First-principles data

[r2SCAN ΔSCF] a-InGaZnO4 (cooling rate 3 K/ps), In atom (with a share of the trapped electrons; neighbours O at 2.11, 2.26, 2.28 and 2.52 Å; nearest metal Ga at 2.64 Å; 2.87 Å from the defect) at interstitial H (charge -1; as a hydroxyl; nearest metals Ga at 2.4 Å, Ga at 2.4 Å, In at 2.6 Å, In at 2.7 Å and In at 2.9 Å) (remark: not checked against measurements; a learned potential made the glass; metals trap two of the electrons, and in HSE06 such forms are almost never as stable as charge +1; without the cell's charged background, about 0.2 eV higher per unit of positive charge): In 3d core-level shift (CLS) from the mean In binding energy in the pristine film = -0.33 eV